First-principles data

r2SCAN+D4+SOC run on tetragonal Bi2CdSrRb2 in P-4m2 finished: E_form = -0.65 eV per atom
DFT-r2SCAN run on monoclinic Sn5Au6 in C2/c finished: E_form = -0.05 eV per atom
MACE-MPA-0 (machine-learned potential) run on Cu2ZnGeTe4 in Aem2 finished: E_form = -0.17 eV per atom
DFT-r2SCAN run on monoclinic Sn4Cu3Au in C2/m finished: E_form = -0.03 eV per atom
DFT (LDA) run on RbKNaSb in P-6m2 (remark: doubtful: it includes the strain energy of another functional's geometry) finished: E_form = -0.46 eV per atom
DFT-r2SCAN run on monoclinic Ir4Co4RhNb3 in P2/m (remark: doubtful: the cells may be in different spin or electronic states, so their differences needn't come from the stated change) finished: E_form = -0.36 eV per atom
rVV10 run on monoclinic SnV2TiS8 in P2/m finished: E_form = -0.90 eV per atom
r2SCAN+SOC run on rhombohedral ordered Mg0.5Cd0.5S0.5Se0.5 in R3m finished: E_form = -1.17 eV per atom